Simulation summary

[a mean-field microkinetic model on optB88-vdW//rev-vdW-DF2 (worse than guessing on published processes)] plasma-free ALD of Co from Co(C5H4Et)2 and N2O on Co(0001), doses: 10 Pa for 2 s then 100 Pa for 10 s, with 5 s purges (remark: this model missed its lab check; the model has no sink for the precursor's carbon, so any that stays limits growth; saturation is unsure, as dense layers rebuild the surface): bottom of the ALD process temperature window, scan of 50–400 °C = 300 °C
[a mean-field microkinetic model on rev-vdW-DF2 (worse than guessing on published processes)] TiN-on-TiN(100) thermal ALD (N/Ti-terminated starting surface, Ti(C6H6)2 pulse, then H2 pulse, then NH3 pulse), doses: 10 Pa for 2 s then 100 Pa for 10 s then 100 Pa for 10 s, with 5 s purges (remark: this model missed its lab check; the model lacks some of a nitride's states, so a lack of growth may be false; growth from the precursor alone may be false; the model has no sink for the precursor's carbon, so any that stays limits growth; the precursor may go on decomposing, so the real window may end far lower; near this end, the lack of growth may be false, as a ligand can't leave in the model): bottom of the ALD process temperature window, scan of 50–400 °C = 300 °C
[a mean-field microkinetic model on optB88-vdW//rev-vdW-DF2 (worse than guessing on published processes)] plasma-free ALD of Rh on Rh(100) with (ethylcyclopentadienyl)(1,3-cyclohexadiene)Rh(I) dosed first and O2 second, doses: 10 Pa for 2 s then 100 Pa for 10 s, with 5 s purges, chd: 1,3-cyclohexadiene (remark: this model missed its lab check; the model has no sink for the precursor's carbon, so any that stays limits growth; saturation is unsure, as dense layers rebuild the surface): bottom of the ALD process temperature window, scan of 50–400 °C = 175 °C
[a mean-field microkinetic model on optB88-vdW//rev-vdW-DF2 (worse than guessing on published processes)] Ru grown by thermal ALD on Ru(10-11) with the Ru(chd)(CO)3/O3/H2 sequence, doses: 10 Pa for 2 s then 100 Pa for 10 s then 100 Pa for 10 s, with 5 s purges, chd: 1,3-cyclohexadiene (remark: this model missed its lab check; the precursor already loosens a ligand as it lands; the model has no sink for the precursor's carbon, so any that stays limits growth; saturation is unsure, as dense layers rebuild the surface): bottom of the ALD process temperature window, scan of 50–400 °C = 50 °C
[a mean-field microkinetic model on optB88-vdW//rev-vdW-DF2 (worse than guessing on published processes)] thermal ALD of W on W(110) from WCl6, then H2, doses: 10 Pa for 2 s then 100 Pa for 10 s, with 5 s purges (remark: this model missed its lab check; depends on steps whose barriers are unknown): bottom of the ALD process temperature window, scan of 50–400 °C = 375 °C, highest temperature of the ALD window, scanned from 50 to 400 °C = 400 °C
[a mean-field microkinetic model on rev-vdW-DF2 (worse than guessing on published processes)] thermal ALD of MoSi2 on Mo/Si-terminated tetragonal MoSi2(110) from MoF5, then Si2Cl6, then H2, doses: 10 Pa for 2 s then 100 Pa for 10 s then 100 Pa for 10 s, with 5 s purges (remark: this model missed its lab check; growth from the precursor alone may be false; some by-products' volatility is assumed; by-products leave only because the model's crowding weakens their binding; a dose's limit may be the assumed depth at some temperatures): bottom of the ALD process temperature window, scan of 50–400 °C = 50 °C, highest temperature of the ALD window, scanned from 50 to 400 °C = 400 °C
[a mean-field microkinetic model on r2SCAN+rVV10//rev-vdW-DF2 (worse than guessing on published processes)] thermal ALD of RhAl on Al/Rh-terminated RhAl(110) from [RhCl(CO)2]2, then Al(CH3CH(CH2)CH3)3, doses: 10 Pa for 2 s then 100 Pa for 10 s, with 5 s purges (remark: this model missed its lab check; the window may not be saturated; growth from the precursor alone may be false; the model has no sink for the precursor's carbon, so any that stays limits growth; near this end, the cycles swing, perhaps falsely, and their mean is taken): bottom of the ALD process temperature window, scan of 50–400 °C = 175 °C
[a mean-field microkinetic model on rev-vdW-DF2 (worse than guessing on published processes)] thermal Ir ALD (Ir(C2H4)2(acac) + O2) on Ir(100), doses: 10 Pa for 2 s then 100 Pa for 10 s, with 5 s purges, acac: acetylacetonate (remark: this model missed its lab check; the precursor already loosens a ligand as it lands; the model has no sink for the precursor's carbon, so any that stays limits growth; the precursor may go on decomposing, so the real window may end far lower; the film may be impure): bottom of the ALD process temperature window, scan of 50–400 °C = 50 °C